{"compound": "amorphous SiO₂ with 4.1 OH/nm²", "system": "reaction [C2H3O2]* + Ru(acac)3 → acac* + [C2H3O2]Ru(acac)2 (Ru(acac)3 = tris(acetylacetonato)ruthenium) at a full inhibitor layer of acetic acid (bound by AcOH + OH* → C2H3O2* + H2O; 3.4 per nm²), less one molecule per cell,, 1.45 nm² supercell", "method": "r²SCAN+rVV10", "remark": "one patch of a glass that a learned potential made; the slab has a lower form", "Bader charge of the reacting Si atom at the transition state [e]": 3.33, "Bader charge of the reacting Ru atom at the transition state [e]": 1.70}